Simulation summary

## Fr2LiGdI6 (Fm-3m)
r2SCAN+rVV10 results
theoretical band gap: 2.53 eV